DFT results

PET-OMAD-S (machine-learned potential) gives Ta2NbWSe6 (R3) a volume of 19.5 Å³ per atom.
DFT (r2SCAN) gives HfSi3C4 (P-4m2) (lattice fixed to that of TiSi3C4) (remark: doubtful) a static permittivity of 12.6.
DFT (LDA) gives La3LuO6 (P3m1) a theoretical smallest direct gap of 3.830 eV.
hybrid DFT (HSE06) gives TiTaC (R3m) a lowest optical phonon at the zone centre (negative if imaginary) of 200.1 cm⁻¹.